With PBEsol, we obtain for the band of the Si-O stretch of OH bonded to Hf and Si (one mode per cell) at the reacting site after the step O-HfBr3* + H2O → O-HfBr2(OH)* + HBr (earlier: HfBr4 binds at O-H and loses Br as HBr) on α-cristobalite SiO₂(101) with a single-silanol density of 4.9 nm⁻² (1.6 nm² cell) (remark: the product may have lower forms) a mean length of the stretching bonds of 1.657 Å.